DFT results

Co5Ge [#65]; MACE-MPA-0 (machine-learned potential); Hill shear modulus: 82.09 GPa; polycrystalline Young's modulus (Hill): 214.4 GPa; Poisson's ratio νH in the Hill approximation: 0.306; vL (polycrystal): 5.706 km s⁻¹; shear sound speed (polycrystalline): 3.018 km s⁻¹; Debye temperature (elastic): 447.9 K
InAs (indium arsenide) [#194]; SevenNet-l3i5 (machine-learned potential); Hill shear modulus: 8.37 GPa; polycrystalline Young's modulus (Hill): 23.97 GPa; C11: 68.66 GPa; C12: 53.17 GPa; C13: 48.42 GPa; C33: 92.46 GPa [expt.: InAs (F-43m): shear modulus 28 GPa, Young's modulus 74 GPa]
ordered ZnS0.25Se0.5Te0.25 [#25]; Stillinger-Weber (force field); Hill shear modulus: 35.18 GPa; polycrystalline Young's modulus (Hill): 92.47 GPa; Poisson's ratio νH in the Hill approximation: 0.314; vL (polycrystal): 5.045 km s⁻¹; shear sound speed (polycrystalline): 2.625 km s⁻¹; Debye temperature (elastic): 305.1 K
PbBaI [#166]; vdW-DF3-opt1; Hill shear modulus: 8.26 GPa; polycrystalline Young's modulus (Hill): 21.65 GPa; C11: 36.34 GPa; C12: 19.59 GPa; C13: 13.81 GPa; C33: 19.00 GPa
Ba2RuCdN [P4/mmm]; SevenNet-0 (machine-learned potential); Hill shear modulus: 17.26 GPa; polycrystalline Young's modulus (Hill): 46.25 GPa; C11: 61.14 GPa; C12: 22.35 GPa; C13: 32.25 GPa; C33: 197.1 GPa
Ca6MoW3O18 [R3]; MACE-MPA-0 (machine-learned potential); Hill shear modulus: 28.29 GPa; polycrystalline Young's modulus (Hill): 75.19 GPa; C11: 128.9 GPa; C12: 61.64 GPa; C13: 51.94 GPa; C33: 87.41 GPa
SnInCu [#99]; PET-OMAD-S (machine-learned potential); Hill shear modulus: 4.78 GPa; polycrystalline Young's modulus (Hill): 13.94 GPa; C11: 69.65 GPa; C12: 48.77 GPa; C13: 52.39 GPa; C33: 65.02 GPa
FeSc3O6 [#36]; PET-OMat-S (machine-learned potential) (remark: not the ground state); Hill shear modulus: 48.53 GPa; polycrystalline Young's modulus (Hill): 131.4 GPa; Poisson's ratio νH in the Hill approximation: 0.354; vL (polycrystal): 7.168 km s⁻¹; shear sound speed (polycrystalline): 3.408 km s⁻¹; Debye temperature (elastic): 507.2 K
InHg2AgSe2S2 [#8]; PET-OMat-S (machine-learned potential); Hill shear modulus: 15.17 GPa; polycrystalline Young's modulus (Hill): 40.97 GPa; highest Γ-point phonon frequency of the simulation cell: 273.2 cm^-1; ΔE vs. Fmm2 order: -1.110 meV atom⁻¹; Poisson's ratio νH in the Hill approximation: 0.351; vL (polycrystal): 3.237 km s⁻¹
HfTa2NbC3 [R3m]; SevenNet-l3i5 (machine-learned potential); Hill shear modulus: 106.2 GPa; polycrystalline Young's modulus (Hill): 277.5 GPa; C11: 397.6 GPa; C12: 165.5 GPa; C13: 159.1 GPa; C33: 385.2 GPa
CoRuZr4 [#97]; PET-OMat-S (machine-learned potential); Hill shear modulus: 18.10 GPa; polycrystalline Young's modulus (Hill): 51.65 GPa; C11: 154.7 GPa; C12: 133.9 GPa; C13: 86.60 GPa; C33: 150.7 GPa
SnHgAg2Se2Te2 [#5]; r²SCAN; Hill shear modulus: 13.00 GPa; polycrystalline Young's modulus (Hill): 35.35 GPa; Poisson's ratio νH in the Hill approximation: 0.360; vL (polycrystal): 3.055 km s⁻¹; shear sound speed (polycrystalline): 1.429 km s⁻¹; Debye temperature (elastic): 152.6 K